DFT results

cubic Ba2ScIrO6 (Fm-3m), neutral Ba interstitial (Ba_i), 30-atom cell; HSE06 hybrid DFT; density of electronic states g(E) within roughly 0.4 eV on either side of the Fermi level 0.057 states/eV per atom; spin polarization ratio near the Fermi energy -63.15 %; cell spin magnetic moment 4 μ_B; highest spin magnetic moment among all atomic sites 0.972 μ_B
monoclinic Al5P3As2 (Cm), (010) surface plane, 7.8 Å film; PBEsol+D3(BJ); theoretical E_g 1.23 eV
orthorhombic BeZnSe2 (Pmn21); HSE06 hybrid DFT; theoretical E_g 3.34 eV
cubic Co2AlGa (Fm-3m); r2SCAN meta-GGA; unit-cell edge length a 5.665 angstrom; D_calc 7.840 g/cm³; mean distance to the closest neighbouring atom 2.453 angstrom; average distance from Al to its 8 nearest neighbors 2.453 angstrom
monoclinic Mn3Co2Pt2Ni5 (Pm), neutral Mn-site vacancy (V_Mn) (next to 2 Co, 9 Ni and 1 Pt), 24-atom cell; r2SCAN+rVV10; density of electronic states g(E) within roughly 0.4 eV on either side of the Fermi level 0.708 states/eV per atom; spin polarization ratio near the Fermi energy -47.09 %; cell spin magnetic moment 34.91 μ_B; highest spin magnetic moment among all atomic sites 3.798 μ_B
trigonal Pb3Se2Te (P-3m1), (11-20) surface plane, 8.8 Å film; HSE06 hybrid DFT; theoretical E_g 1.62 eV
hexagonal dihafnium sulfide (P63/mmc), Cu atom occupying a Hf lattice site (Cu_Hf), 1 in 16; optB88-vdW; density of electronic states g(E) within roughly 0.4 eV on either side of the Fermi level 0.432 states/eV per atom
monoclinic In3AlN3As (Pm), P atom occupying an As lattice site (P_As), 1 in 4; DFT (PBEsol) (remark: doubtful: the cells may differ in a second way, such as a distortion that only some of them made, so their differences needn't come from the stated change); density of electronic states g(E) within roughly 0.4 eV on either side of the Fermi level 0.111 states/eV per atom